Within DFT (r2SCAN), the Mo(110)/BCC Ta(110) coincidence interface doped with B (one solute atom per 0.63 nm², matched at 9:8 surface cells, rotated by 19.5°, Ta strained by 1.1% and 1.1%) (remark: this method missed its lab check; an idealized interface, with no sites tried inside the Ta; an atom of the conductor has entered the other material) is found to have a solute-induced change in the work of separation per solute atom in the Rice-Wang model, solute on the Mo side after fracture (negative = embrittling) of -0.67 eV and a Δ(2γ_int), solute on the Mo fracture surface of -0.17 J m-2.
The recoil ejection of OH from the surface of hydroxylated monoclinic HfO2(001), with 7.6 bridging OH per nm² (kick along the outward normal to the group OH as a whole, which has 2 O-Hf bonds to the surface and whose O lies 0.51 Å below the highest atom, 1.06 nm² cell at 0 K) was studied in HSE06 on r2SCAN geometries (remark: not checked against measurements), where its energy to remove a neutral OH fragment to infinity without any relaxation equals 5.96 eV.
Within rev-vdW-DF2//r2SCAN+rVV10, 3-hexyne adsorbed on diamond(100)-(2×1), with one H on each dimer atom (coverage 0.99 per nm², intact) (remark: not checked against measurements) is found to have an E_ads (negative for stable adsorption) of -0.45 eV.
Within r2SCAN+rVV10, lutetium and tantalum co-doped tetragonal-phase HfO₂ (P42/nmc), at 3.12% and 3.12% of cation sites, respectively (stress-free, one quasi-random Hf30LuTaO64 cell) is found to have a mean Bader net atomic charge on lutetium of 2.23 e, a mean Bader net atomic charge on hafnium of 2.74 e, a mean Bader net atomic charge on tantalum of 3.01 e and a mean Bader net atomic charge on oxygen of -1.37 e.
GaN (wurtzite), Mg content 25% and Hf content 25% of cation sites (stress-free, one quasi-random Ga24Mg12Hf12N48 cell) was studied in DFT (r2SCAN) (remark: the same calculation in r2SCAN+rVV10 missed its lab check), where its optical dielectric constant normal to the c-axis equals 5.54 and its electronic contribution-only relative permittivity ε∞,33, 3 ∥ c equals 5.76.
Within r2SCAN-D4//ωB97X-D3(BJ), gaseous OsOF (name: fluorooxoosmium) (remark: not checked against measurements) is found to have an IE_v of 9.25 eV, a vertical electron affinity (VEA) of 2.75 eV, an adiabatic electron affinity (EA_a) of 2.80 eV and a vertical detachment energy (VDE) of the anion of 2.84 eV.
gaseous iPrCp (name: isopropylcyclopentadienyl radical) was studied in binary-encounter-Bethe (BEB) theory on Hartree-Fock orbitals with an ωB97M-V threshold (remark: not checked against measurements; its ionization threshold is unsure), where its electron ionization (EI) cross-section peak energy equals 74 eV.
Within B2GP-PLYP-D3(BJ)//ωB97X-D3(BJ), the gas-phase dissociative ionization e⁻ + Ge(NMe2)4 → Ge(NMe2)3 + NMe2⁺ + 2 e⁻ (remark: not checked against measurements; a ground state's spin is unsure; the ion is taken intact, though it has a lower isomer) is found to have a thermodynamic energy threshold E_thr at 0 K of 11.97 eV.
Substitutional V on the Cu site at the 1/2⟨110⟩ edge dislocation in Cu (space group Fm-3m) (Burgers vector 1/2⟨110⟩, line along ⟨112⟩, glide plane (111), one defect per 8.7 Å of line) was studied in r2SCAN on PBEsol geometries (remark: this method missed its lab check), where its binding energy to the dislocation (positive = attractive) equals 0.16 eV.
Within transition-state theory on PBE0-D3(BJ), the gas-phase reaction BCl2(OiPr) → BHCl2 + Me2CO (remark: not checked against measurements) is found to have a lg(k∞/s⁻¹) at T = 200 °C of -9.3, a lg(k∞/s⁻¹) at T = 300 °C of -5.3 and a lg(k∞/s⁻¹) at T = 400 °C of -2.5.
the gas-phase reaction AlH2(hmds) → AlH + SiMe3(NHSiMe3) (hmds: bis(trimethylsilyl)amido) was studied in ωB97M(2)//PBE0-D3(BJ) (remark: not checked against measurements), where its ΔrH(298 K) equals 210.6 kJ mol⁻¹.
the reaction Rh(C2H4)2(acac)* → Rh(CH3C(O)CHC(CH2)O)(C2H4)2* + H* on Rh(211) (acac: acetylacetonate) was studied in harmonic transition-state theory on RPBE//rev-vdW-DF2, where its log10 of the rate constant of the forward reaction in s⁻¹ at 200 °C equals 8.4, its log10 of the rate constant of the forward reaction in s⁻¹ at 300 °C equals 9.1, its log10 of the rate constant of the forward reaction in s⁻¹ at 400 °C equals 9.6, its common logarithm of the rate constant of the back reaction in s⁻¹ per site, at 300 °C and unit coverages equals -0.8 and its log10 of the reactive sticking probability at 300 °C equals -10.0.
Within r2SCAN-D4//ωB97X-D3(BJ), the gas-phase dissociation Et2S2 → CH3CH2S + CH3CH2S (parent molecule: diethyl disulfide) (remark: not checked against measurements) is found to have a bond cleavage energy at 0 K of 2.68 eV.
the reaction AlCpI* → AlI* + (Cp)* on Al/Rh-terminated RhAl(110) was studied in RPBE//rev-vdW-DF2, where its activation energy from the adsorbed reactant equals 0.20 eV.
As substituting for P at the (111) coherent twin boundary in InP (space group F-43m) (a rotation twin, charge 0) was studied in PBEsol on r2SCAN geometries (remark: not checked against measurements), where its segregation energy at the site closest to the fault plane (negative = bound) equals -0.002 eV.
Within HSE06 (relaxed in HSE06), an interstitial O2 molecule in amorphous InGaZnO4 (cooled at 270 K/ps) (at a site beside a void where it rests at charge 0 as a triplet O2 molecule, with O bonded to In at 2.60 Å, and O bonded to Zn at 2.37 Å) (remark: a learned potential made the glass; not checked against measurements, and a related check on crystals missed; one site in one model) is found to have an effective correlation energy U of 0.41 eV.